formula & space group & system & theory & remark & result \\
\hline
Pt$_2$Ta$_5$Zr & P$\bar{4}$m2 & - & DFT (LDA) & - & near-Fermi-level density of states (DOS, window half-width ≈ 0.2 eV) 0.742 states/eV per atom \\
CuLaNi$_4$ & F$\bar{4}$3m & - & LDA (VWN) & - & near-Fermi-level density of states (DOS, window half-width ≈ 0.2 eV) 1.083 states/eV per atom \\
Ag$_2$BaGa & R$\bar{3}$m & - & DFT-HSE06 & - & near-Fermi-level density of states (DOS, window half-width ≈ 0.2 eV) 0.474 states/eV per atom; Fermi-surface average of v$_F$ 6.508 10⁵ m/s; arithmetic mean of the Voigt and Reuss shear moduli 16.81 GPa; Hill Young's modulus E$_H$ 44.12 GPa; elastic stiffness constant C$_{11}$ 82.65 GPa; elastic stiffness constant C$_{12}$ 33.55 GPa \\
CN$_2$Ti$_4$ & I4/mmm & on the lattice of Hf4CN2 & r2SCAN+SOC & - & near-Fermi-level density of states (DOS, window half-width ≈ 0.2 eV) 0.730 states/eV per atom \\
Te$_6$TiZr & Pm & - & rev-vdW-DF2 & - & near-Fermi-level density of states (DOS, window half-width ≈ 0.2 eV) 0.351 states/eV per atom \\
Ti2Ta5Mo & I4/mmm & - & LDA+SOC & - & near-Fermi-level density of states (DOS, window half-width ≈ 0.2 eV) 1.497 states/eV per atom \\
IrPdCuAl & F-43m & +1% uniaxial strain along [110], other dimensions held & DFT-HSE06 & - & near-Fermi-level density of states (DOS, window half-width ≈ 0.2 eV) 0.273 states/eV per atom; Fermi-surface average of v$_F$ 7.350 10⁵ m/s; energy difference ΔE with respect to the unstrained lattice 1.397 meV atom⁻¹; uniaxial tensile stress (negative in compression) 3.264 GPa \\
HfZr2NbN4 & Pmmm & - & DFT-HSE06 & - & near-Fermi-level density of states (DOS, window half-width ≈ 0.2 eV) 0.285 states/eV per atom \\
AsAuP & P3m1 & - & DFT (LDA) & - & near-Fermi-level density of states (DOS, window half-width ≈ 0.2 eV) 0.399 states/eV per atom \\
GeSn & P6$_3$mc & +0.5% uniaxial strain along [0001] & DFT (LDA) & - & near-Fermi-level density of states (DOS, window half-width ≈ 0.2 eV) 0.050 states/eV per atom \\
CrIr$_5$ & Cmmm & on the lattice of CrCu5 & DFT-HSE06 & - & near-Fermi-level density of states (DOS, window half-width ≈ 0.2 eV) 0.546 states/eV per atom \\
Ir$_2$TiWY & I$\bar{4}$m2 & - & DFT (LDA) & - & near-Fermi-level density of states (DOS, window half-width ≈ 0.2 eV) 0.659 states/eV per atom \\
CHf$_4$N$_3$ & Amm2 & - & DFT-HSE06 & - & near-Fermi-level density of states (DOS, window half-width ≈ 0.2 eV) 0.534 states/eV per atom \\
Cs2KAgF6 & Fm-3m & - & HSEsol & doubtful: a missing or small moment may come from starting with too little spin, or none & near-Fermi-level density of states (DOS, window half-width ≈ 0.2 eV) 1.015 states/eV per atom \\
Ba2CuZn & R3m & - & DFT-HSE06 & - & near-Fermi-level density of states (DOS, window half-width ≈ 0.2 eV) 0.761 states/eV per atom; Fermi-surface average of v$_F$ 4.233 10⁵ m/s \\
AuPd$_2$SbSn & P3m1 & - & SCAN & - & near-Fermi-level density of states (DOS, window half-width ≈ 0.2 eV) 0.374 states/eV per atom \\